DFT results

When Ba3 Na1 O6 Ru1 [R-3c, no. 167] is calculated with r²SCAN, the field gradient Vzz (Na) is -1.76 ×10²¹ V/m², the field gradient's asymmetry (Na) is 0.00, the quadrupole coupling size (Na) is 4.42 MHz, the highest NQR line (Na) is 2.21 MHz, the field gradient Vzz (Ba) is -13.4 ×10²¹ V/m² and the field gradient's asymmetry (Ba) is 0.71.